* methylated amorphous SiO2 (a model of SiOCH), with 2.8 Si-CH3 and 1.4 OH per nm², reaction O-H* + Ru(dmbd)(CO)3 → O-Ru(CO)3(dmbd·H)* (Ru(dmbd)(CO)3 = tricarbonyl(2,3-dimethylbutadiene)ruthenium), 1.45 nm² cell: rev-vdW-DF2//r2SCAN+rVV10 (remark: r2SCAN+rVV10 missed its lab check on barriers; a lower path may exist; one patch of a glass that a learned potential made; the slab may have a lower form) activation barrier (from the adsorbed state) 1.19 eV, transition-state energy (relative to the separated reactants) 0.60 eV